DFT results

Formula & Case & Theory & Remark & ε(+2/+1) − E$_{VBM}$, 4H-SiC [eV] \\
\hline
an O vacancy near the interface of nitrided SiO2 on the polar faces of 4H-SiC & 0.9 Å into the amorphous SiO2 from interface 1, the Si face, (0001), of 4H-SiC against nitrided SiO2, at a site bonded to 2 Si & DFT (r2SCAN) & one site in one model; a metastable level in HSE06; the same calculation in HSE06 missed its lab check & 0.01 \\